Calculated properties

NH3* → NH2* + H* on EtCp-precovered Ru(10-15) (1.8 EtCp/nm²), slab cell with a surface area of 1.69 nm²; RPBE//rev-vdW-DF2 (remark: any barrier to entering the layer is left out); transition-state energy relative to the gas-phase reactant 0.68 eV
MoP (P-6m2), Au on P's site; DFT (r2SCAN); q_Bader(Au) -0.79 e; atomic magnetic moment of gold 0 μ_B; relaxation volume ΔV_rel 8.1 Å3; minimum Au-Mo distance 2.60 angstrom; minimum Au-P distance 3.10 angstrom